| compound | case | functional | remark | result |
|---|---|---|---|---|
| β-Si<sub>3</sub>N<sub>4</sub>(0001) (NH<sub>2</sub>: 6.0 nm⁻², NH: 6.0 nm⁻²) | band of the Si-N stretch of NH2 bonded to Hf and Si (the lower in wavenumber of 2 such; one mode per cell) at the reacting site after the step N-H* + N-Hf(NH2)3* → (N)2Hf(NH2)2* + NH3 (earlier: HfCl4 binds at N-H and loses Cl as HCl, then NH3 replaces the grafted group's Cl with NH2, releasing HCl (three times)), 1.5 nm² cell | DFT-PBEsol | not checked against measurements; the product may have lower forms; rough, from few k-points | absolute IR intensity A per cell (E ∥ surface, both directions summed) 2.7 km/mol |
| reaction 1/2 [ScBr3]2(g) + 15/2 SiH2I2(g) → ScSi(s) + 5 SiHI3(g) + 3/2 SiBr2(g) + 5 H2(g) | - | RPBE//rev-vdW-DF2 | this method missed its lab check, putting depositions too far uphill | ΔE<sub>rxn</sub> (electronic) 3.54 eV; Gibbs reaction energy at 200 °C, all gases at 1 bar each 1.66 eV; Gibbs reaction energy at 300 °C, all gases at 1 bar each 1.32 eV; Gibbs reaction energy at 400 °C, all gases at 1 bar each 0.96 eV |
| polar orthorhombic (Pca21) Hf0.75Zr0.25O2 with Ba on 6.25% of the cation sites and compensating vacancies on 3.12% of the O sites | stress-free, one quasi-random Hf23Zr7Ba2O62 cell, uniform polarization reversal with oxygen crossing the cation planes, through Pbcm | DFT (LDA) | the same calculation in r2SCAN+rVV10 missed its lab check; real films switch at far lower fields | forward-switching intrinsic E<sub>c</sub>, from the steepest gradient of the energy–polarization path 18.1 MV/cm; intrinsic coercive field for backward switching, from the steepest slope of the energy path 18.1 MV/cm |
| indium-doped HfO<sub>2</sub> in the polar Pca2_1 phase, In on 6.25% of cation sites with compensating V_O on 1.56% of O sites | (001) film at +2% biaxial strain, one quasi-random Hf30In2O63 cell, uniform polarization reversal with oxygen crossing the cation planes, through Pbcm | DFT (LDA) | not checked against measurements | energy barrier for polarization reversal 172.5 meV per formula unit; total energy change on polarization reversal with the dopant configuration frozen 13.0 meV per formula unit; half of the polarisation reversal 2P_s along the c-axis 68.5 μC/cm² |
| reactant-side complex (gas-phase ligand exchange, MoO<sub>2</sub>Cl<sub>2</sub> + In(CH<sub>3</sub>)<sub>3</sub> → MoO<sub>2</sub>(CH<sub>3</sub>)Cl + In(CH<sub>3</sub>)<sub>2</sub>Cl) | singlet | ωB97X-D3(BJ) | - | Mo–Cl distance (bond broken in the reaction) 2.23 Å; Mayer bond order of the reaction's scissile Mo–Cl bond 1.04; In–C distance (bond broken in the reaction) 2.17 Å; Mayer bond order of the reaction's scissile In–C bond 1.01; d(Mo–C) for the bond formed by the reaction 3.65 Å; MBO of the Mo–C bond that forms in the reaction 0.04 |
| reaction HCl* → Cl* + H* on Ru/Si-terminated CsCl-type RuSi(110) precovered with 8.2 Cl per nm² | 0.97 nm² cell | rev-vdW-DF2 | this method missed its lab check on clean surfaces' barriers; the surface itself rearranges; the layer has a lower arrangement that the search missed; the layer rearranges into a higher form than its reference, and a lower one may exist; the search may have missed a lower arrangement of the layer | reaction barrier measured from the adsorbed reactant 0.60 eV |
| decomposition of adsorbed RuCl2(CO)3 to adsorbed RuCl2(CO)2 and adsorbed CO on Ru(0001) with 15.7 preadsorbed Zn atoms per nm² | 1.02 nm² surface supercell | harmonic transition-state theory on rev-vdW-DF2 | this method missed its lab check on clean surfaces' barriers; it may split as it lands; may be too fast, as any rise to the separated fragments isn't counted | log10 of the forward rate constant in s⁻¹ at 200 °C 1.2; log10 of the forward rate constant in s⁻¹ at 300 °C 3.3; log10 of the forward rate constant in s⁻¹ at 400 °C 4.8 |
| zircon-type ZrSiO<sub>4</sub> | (N<sub>O</sub> + Al<sub>Si</sub>) complex, charge +3, spin 1/2, about C1 symmetry, nucleus: Zr with 8 O at 2.02 to 2.44 Å, 3.31 Å from the atom with the most spin | DD-PBE0 on HSE06 geometries | the isotropic part lacks core polarization | b(⁹¹Zr) (axial hf coupling, A∥ = a + 2b) -3.17 MHz |